Simulation summary

Crystal; Space group; Case; Functional; Remark; Formation energy [eV per atom]
Mg₃Ru₂; P4₁32; -; DFT-LDA; doubtful: it includes the strain energy of another functional's geometry; -0.09
InGaS3; C2/m; -; PET-MAD-S 1.6 (machine-learned potential); -; -0.81
YScInAlO6; R3; -; DFT (PBE); -; -2.82
Al₃PAs₂; I4̄m2; -; r2SCAN+D3(BJ); doubtful: it includes the strain energy of another functional's geometry; -0.64
Sn₆Ge₃PbSi₂; C2; -; DFT (PBEsol); doubtful: it includes the strain energy of another functional's geometry; 0.12
Mo2S2SeTe; Cm; sheet, 1 layer; PET-OMat-S+D3(BJ) (machine-learned potential); -; -0.62
HfZrTi2O8; P-1; -; DFT (PBEsol); -; -3.32
4H-SnS₂; -; two-dimensional crystal, number of layers: 1; SevenNet-l3i5+D3(BJ) (machine-learned potential); -; -0.46